{"formula": "U2Ir2In", "sg": "P4/mbm", "case": "(100) surface, 7.6 Å film", "xc": "DFT (PBEsol)", "net magnetization [μB per atom]": 0.7}
{"formula": "FeNi2O4", "sg": "Fd-3m", "xc": "DFT-LDA", "remark": "doubtful", "net magnetization [μB per atom]": 0.2}
{"formula": "tetragonal CsKMnCl₄Br₂", "sg": "I4̄m2", "xc": "DFT-LDA", "net magnetization [μB per atom]": 0.3}
{"formula": "Ir₂CoZn", "case": "(100)-oriented film, thickness of about 9 Å, with substitution of the outermost Co by Ni", "xc": "r2SCAN meta-GGA", "remark": "doubtful", "net magnetization [μB per atom]": 0.2}
{"formula": "FePd3Cu", "sg": "Cmcm", "case": "(001) surface, 3.9 Å film", "xc": "GAM", "net magnetization [μB per atom]": 0.9}
{"formula": "tetragonal Fe₂MnGeN", "sg": "I4/mcm", "case": "(100) face, film 5.1 angstroms in thickness", "xc": "vdW-DF2", "remark": "not the ground state", "net magnetization [μB per atom]": 0.8}
{"formula": "cubic CoV", "sg": "Pm3̄m", "xc": "optB88-vdW", "net magnetization [μB per atom]": 0.9}
{"formula": "monoclinic TiMn₂S₆", "sg": "C2/m", "case": "2D slab, layer number N = 1", "xc": "HSE06 hybrid DFT", "net magnetization [μB per atom]": 0.7}
{"formula": "monoclinic Fe₂Co₃PdPt", "sg": "Cm", "xc": "DFT-LDA", "net magnetization [μB per atom]": 1.6}
{"formula": "IrNi₄", "case": "(100)-oriented film, thickness ≈ 8 Å, indexed as {310} in the underlying cubic cell", "xc": "BEEF-vdW", "net magnetization [μB per atom]": 0.7}
{"formula": "MgFe2", "sg": "P63/mmc", "case": "(10-10) surface, 4.1 Å film", "xc": "MGGAC", "net magnetization [μB per atom]": 1.8}
{"formula": "orthorhombic Co₄Pt₃Ni", "sg": "Immm", "case": "(010) face, film 7.5 angstroms in thickness", "xc": "r2SCAN meta-GGA", "net magnetization [μB per atom]": 1.3}
{"formula": "hexagonal RbVBr₃", "sg": "P6₃/mmc", "case": "(101̄0) face, film 6.3 angstroms in thickness", "xc": "HSE06 hybrid DFT", "net magnetization [μB per atom]": 0.6}
{"formula": "tetragonal MnAu₄Ag", "sg": "P4/mmm", "case": "(101) face, film 12.5 angstroms in thickness", "xc": "BEEF-vdW", "remark": "not the ground state", "net magnetization [μB per atom]": 0.7}
{"formula": "monoclinic Rh₄CoNi₅", "sg": "C2/m", "xc": "HSEsol", "net magnetization [μB per atom]": 1.1}
{"formula": "cubic MoCo₂Al", "sg": "Fm3̄m", "xc": "HSE06 hybrid DFT", "net magnetization [μB per atom]": 0.7}